| crystal | symmetry | theory | result |
|---|---|---|---|
| BaZn2AlSi | Imm2, orthorhombic | r²SCAN | elastic constant C44 56.9 GPa; elastic constant C55 63.2 GPa; elastic constant C66 41.3 GPa |
| La3Mg3Ir2Au | P-62m, hexagonal | r²SCAN | elastic constant C11 105 GPa; elastic constant C12 56.9 GPa; elastic constant C13 65.4 GPa; elastic constant C33 113 GPa; elastic constant C44 35.9 GPa |
| LaY2Mg6 | P6/mmm | r²SCAN | elastic constant C11 88.9 GPa; elastic constant C12 18.2 GPa; elastic constant C13 20.2 GPa; elastic constant C33 55.5 GPa; elastic constant C44 19.2 GPa |
| Mg7In3 | C2/m | r²SCAN | elastic constant C44 21.7 GPa; elastic constant C55 22.0 GPa; elastic constant C66 21.3 GPa; elastic constant C15 -1.8 GPa; elastic constant C25 3.1 GPa; elastic constant C35 -0.3 GPa |
| PuRuB4 | Pbam, orthorhombic | r²SCAN | elastic constant C11 495 GPa; elastic constant C12 95.4 GPa; elastic constant C13 121 GPa; elastic constant C22 500 GPa; elastic constant C23 120 GPa; elastic constant C33 396 GPa |
| Th7Rh3 | P6_3mc, hexagonal | r²SCAN | elastic constant C11 115 GPa; elastic constant C12 63.4 GPa; elastic constant C13 56.3 GPa; elastic constant C33 120 GPa; elastic constant C44 24.5 GPa |
| Ba3ScTi2O9 | P-3m1, trigonal | r²SCAN | elastic constant C11 279 GPa; elastic constant C12 96.8 GPa; elastic constant C13 86.2 GPa; elastic constant C33 262 GPa; elastic constant C44 84.4 GPa; elastic constant C14 3.4 GPa |
| ordered Cd0.5Zn0.5Te | P3m1, trigonal | r²SCAN+rVV10 | elastic constant C11 68.5 GPa; elastic constant C12 35.2 GPa; elastic constant C13 29.1 GPa; elastic constant C33 89.5 GPa; elastic constant C44 14.4 GPa; elastic constant C14 0.4 GPa |